DFT results

Task: estimate the r²SCAN+rVV10 with HSE06 band edges result for rhombohedral CuRhO2(10-14) on a trigonal TiS2(0001) substrate.
Answer: valence offset (film less substrate) -0.82 eV and conduction offset (film less substrate) 0.86 eV

Task: estimate the r²SCAN+rVV10 result for tetragonal Ba2HfS4(001) covered by rhombohedral MnTiO3(10-14).
Answer: work of separation 0.77 J/m², shortest distance across 2.48 Å and interface dipole 1.19 eV

Q: What does r²SCAN with HSE06 band edges give for VSb2 on top of AlN(0001) (remark: this method failed its lab check)?
A: The electron barrier is 1.87 eV and the hole barrier is 3.74 eV.

Task: estimate the r²SCAN+rVV10 result for orthorhombic Fe3Al2Si4(010) covered by rock-salt ErAs(100).
Answer: work of separation 1.36 J/m², shortest distance across 2.26 Å and contact potential 0.21 eV

Q: What does r²SCAN with hybrid band edges give for an amorphous Al0.6Si0.4O1.7/1L-WS2 gate stack (remark: a learned potential made the glass; this method failed its lab check)?
A: The electron barrier is 2.012 eV and the hole barrier is 4.038 eV.

Q: What does hybrid DFT (HSE06) give for F-43m AlAs(110) on I-42d CuGaSe2(110)?
A: The valence offset (film less substrate) is -0.08 eV.

Q: What does r²SCAN+rVV10 give for perovskite LaRhO3(100) covered by cubic TiIr3(110)?
A: The shortest distance across is 1.81 Å and the interface dipole is -0.21 eV.

Q: What does r²SCAN+rVV10 give for P42/mnm TiO2(101) on Fm-3m Pt(111), which rearranged (remark: this method missed its lab check)?
A: The electronic permittivity of the film along the normal is 7.45.

Q: What does HSE06 + SOC give for the Mg0.875Cd0.125Se/InAs heterojunction, (110) orientation, at the in-plane lattice constant of InAs (remark: this method failed a lab check: barrier for electrons)?
A: The electron barrier from the first layer into the second is -1.064 eV.

Task: estimate the r²SCAN+rVV10 result for a film of Rh(001) on rock salt-structured MgO(001) (remark: this method failed a lab check: a work of adhesion's change between two substrates).
Answer: work of separation 1.11 J/m², work of adhesion (at most twice the metal's surface energy) 1.11 J/m² and contact angle 130 degrees

Task: estimate the r²SCAN+rVV10 result for I41/amd LuVO4(100) on F-43m BeS(111)B.
Answer: work of separation 0.88 J/m², shortest distance across 1.56 Å and interface dipole -1.53 eV

Task: estimate the r²SCAN+rVV10 result for Pm-3m SrTl(100) on P21/c As2Se3(010) (remark: this method failed a lab check: work of separation).
Answer: work of separation 2.49 J/m²